With r2SCAN, we obtain for Zr2Ir5Sn in Pbam an interband part of Im ε(ω) at a photon energy of 0.5 eV of 28, an interband part of Im ε(ω) at a photon energy of 0.75 eV of 25, an interband part of Im ε(ω) at a photon energy of 1 eV of 24, an interband part of Im ε(ω) at a photon energy of 1.25 eV of 33, an interband part of Im ε(ω) at a photon energy of 1.5 eV of 27 and an interband part of Im ε(ω) at a photon energy of 2 eV of 27. Calculations on LaAc3N4 in Cmmm, orthorhombic with r2SCAN yield an interband part of Im ε(ω) at a photon energy of 0.5 eV of 3.7, an interband part of Im ε(ω) at a photon energy of 0.75 eV of 5.3, an interband part of Im ε(ω) at a photon energy of 1 eV of 4.7, an interband part of Im ε(ω) at a photon energy of 1.25 eV of 4.2, an interband part of Im ε(ω) at a photon energy of 1.5 eV of 3.8 and an interband part of Im ε(ω) at a photon energy of 2 eV of 3.2. With r2SCAN, we obtain for Ca2Pd2ZnGa in Ibam, orthorhombic an interband part of Im ε(ω) at a photon energy of 3 eV of 5.8 and an interband part of Im ε(ω) at a photon energy of 5 eV of 4.2. Calculations on TiTa2Nb3 in C2/m, monoclinic with r2SCAN yield an interband part of Im ε(ω) at a photon energy of 3 eV of 17 and an interband part of Im ε(ω) at a photon energy of 5 eV of 20.